1. rhombohedral Hg$_4$BeSSe$_4$ (R3m): MACE-MPA-0 (machine-learned potential) second-order elastic constant C$_{44}$ 12.83 GPa, VRH Poisson's ratio 0.371, v$_L$ (polycrystal) 3.032 km s⁻¹, transverse wave speed c$_T$ in a polycrystalline solid 1.375 km s⁻¹, Debye temperature derived from elastic moduli 153.3 K
2. BeCdGe2As4 (I-4): PET-OMat-S (machine-learned potential) second-order elastic constant C$_{44}$ 42.25 GPa, VRH Poisson's ratio 0.261, v$_L$ (polycrystal) 4.513 km s⁻¹, transverse wave speed c$_T$ in a polycrystalline solid 2.566 km s⁻¹, Debye temperature derived from elastic moduli 297.6 K
3. rhombohedral Al$_3$In$_2$As$_3$Sb$_2$ (R3m): PET-OMat-S (machine-learned potential) second-order elastic constant C$_{44}$ 23.73 GPa, VRH Poisson's ratio 0.283, hardness (Vickers, empirical estimate) 3.703 GPa, v$_L$ (polycrystal) 4.213 km s⁻¹, transverse wave speed c$_T$ in a polycrystalline solid 2.319 km s⁻¹, Debye temperature derived from elastic moduli 252.3 K
4. PtS (P42/mmc): DFT (r2SCAN) second-order elastic constant C$_{44}$ 29.12 GPa, VRH Poisson's ratio 0.387, v$_L$ (polycrystal) 4.364 km s⁻¹, transverse wave speed c$_T$ in a polycrystalline solid 1.877 km s⁻¹, Debye temperature derived from elastic moduli 238.0 K
5. tetragonal CuAg$_3$ (P4/mmm): PET-OMAD-S (machine-learned potential) second-order elastic constant C$_{44}$ 55.69 GPa, VRH Poisson's ratio 0.356, v$_L$ (polycrystal) 4.031 km s⁻¹, transverse wave speed c$_T$ in a polycrystalline solid 1.904 km s⁻¹, Debye temperature derived from elastic moduli 256.8 K
6. tetragonal Ga$_6$AgLa (P4/mmm): PET-OMAD-S (machine-learned potential) second-order elastic constant C$_{44}$ 33.43 GPa, VRH Poisson's ratio 0.393, v$_L$ (polycrystal) 3.543 km s⁻¹, transverse wave speed c$_T$ in a polycrystalline solid 1.489 km s⁻¹, Debye temperature derived from elastic moduli 186.5 K
7. rhombohedral Fe$_2$KIO$_6$ (R3): SevenNet-0 (machine-learned potential) (remark: doubtful: the cell is unstable against strain in DFT) second-order elastic constant C$_{44}$ 6.54 GPa, VRH Poisson's ratio 0.344
8. trigonal GaInScN$_3$ (P3m1): PET-MAD-S 1.6 (machine-learned potential) second-order elastic constant C$_{44}$ 96.32 GPa, VRH Poisson's ratio 0.294, v$_L$ (polycrystal) 7.207 km s⁻¹, transverse wave speed c$_T$ in a polycrystalline solid 3.890 km s⁻¹, Debye temperature derived from elastic moduli 580.6 K
9. rhombohedral TlSiP (R3m): PET-MAD-S 1.6 (machine-learned potential) second-order elastic constant C$_{44}$ 27.66 GPa, VRH Poisson's ratio 0.286, v$_L$ (polycrystal) 4.259 km s⁻¹, transverse wave speed c$_T$ in a polycrystalline solid 2.329 km s⁻¹, Debye temperature derived from elastic moduli 265.3 K
10. rhombohedral SnPbY$_2$O$_6$ (R-3): PET-MAD-S 1.6 (machine-learned potential) second-order elastic constant C$_{44}$ 40.90 GPa, VRH Poisson's ratio 0.307, v$_L$ (polycrystal) 5.333 km s⁻¹, transverse wave speed c$_T$ in a polycrystalline solid 2.813 km s⁻¹, Debye temperature derived from elastic moduli 376.2 K
11. tetragonal Ga$_2$ZnPdLa (I-4m2): PET-OMat-S (machine-learned potential) second-order elastic constant C$_{44}$ 19.48 GPa, VRH Poisson's ratio 0.371, v$_L$ (polycrystal) 3.860 km s⁻¹, transverse wave speed c$_T$ in a polycrystalline solid 1.748 km s⁻¹, Debye temperature derived from elastic moduli 215.9 K
12. tetragonal AgLiTi$_4$ (P4/mmm): MACE-MPA-0 (machine-learned potential) second-order elastic constant C$_{44}$ 34.19 GPa, VRH Poisson's ratio 0.339, v$_L$ (polycrystal) 4.600 km s⁻¹, transverse wave speed c$_T$ in a polycrystalline solid 2.269 km s⁻¹, Debye temperature derived from elastic moduli 290.7 K
13. tetragonal ZrCaP (P4/nmm): PET-MAD-S 1.6 (machine-learned potential) second-order elastic constant C$_{44}$ 56.23 GPa, VRH Poisson's ratio 0.239, v$_L$ (polycrystal) 5.897 km s⁻¹, transverse wave speed c$_T$ in a polycrystalline solid 3.454 km s⁻¹, Debye temperature derived from elastic moduli 407.7 K
14. tetragonal Mo$_3$Hf (P4/mmm): PET-OMAD-S (machine-learned potential) second-order elastic constant C$_{44}$ 47.51 GPa, VRH Poisson's ratio 0.366, v$_L$ (polycrystal) 4.864 km s⁻¹, transverse wave speed c$_T$ in a polycrystalline solid 2.238 km s⁻¹, Debye temperature derived from elastic moduli 295.9 K
15. tetragonal AgPd$_2$W (P4/mmm): EAM (force field) second-order elastic constant C$_{44}$ 49.07 GPa, VRH Poisson's ratio 0.381, v$_L$ (polycrystal) 3.663 km s⁻¹, transverse wave speed c$_T$ in a polycrystalline solid 1.607 km s⁻¹, Debye temperature derived from elastic moduli 212.6 K
16. trigonal CuAcSeO$_6$ (P312): SevenNet-l3i5+D3(BJ) (machine-learned potential) second-order elastic constant C$_{44}$ 55.78 GPa, VRH Poisson's ratio 0.357, v$_L$ (polycrystal) 5.418 km s⁻¹, transverse wave speed c$_T$ in a polycrystalline solid 2.557 km s⁻¹, Debye temperature derived from elastic moduli 366.9 K